Compound & System & Method & Length of the new Ta-N bond in the product [Å] \\
\hline
β-Si$_{3}$N$_{4}$(0001) (NH$_{2}$: 6.0/nm², NH: 6.0/nm²) & reaction N-Ta(NH2)(NMe2)3* + NH3 → N-Ta(NH2)2(NMe2)2* + HNMe2 (co-reactant's ligand exchange; following N-H* + Ta(NMe2)5 → N-Ta(NMe2)4* + HNMe2 and then N-Ta(NMe2)4* + NH3 → N-Ta(NH2)(NMe2)3* + HNMe2; the grafted Ta is bonded to one NH of the surface), simulation box cross-sectional area: 1.50 nm2 & r²SCAN+rVV10 & 2.02 \\